Calculated properties

K2Fe(SO4)2·6H2O (No. 14); r2SCAN+U; energy of formation -1.45 eV/atom